{"formula": "bare tetragonal SrTiO3(001), SrO-ended", "case": "ordered monolayer of C6H6O (R-OH → RO* + H*, R = phenyl, H* on a surface anion)", "xc": "optB88-vdW on rev-vdW-DF2 geometries", "remark": "this kind of calculation missed its lab check", "molecular areal density of lowest energy per molecule (candidates 2.2, 3.3 and 4.95) [molecules/nm²]": 2.20}
{"formula": "adsorbate-free Ti(0001) surface", "case": "ordered monolayer of the phosphonic acid C4H11O3P (R-PO(OH)2 → RPO3H* + ½ H2, R = butyl)", "xc": "BEEF-vdW on rev-vdW-DF2 geometries", "remark": "this kind of calculation missed its lab check; r2SCAN+rVV10's magnetism here may be an artefact; at one density or more, without spin, though the layer may be magnetic; at one density or more, a packing that reacted further is lower, so the layer may not last", "molecular areal density of lowest energy per molecule (candidates 3.37, 3.85 and 4.49) [molecules/nm²]": 3.37}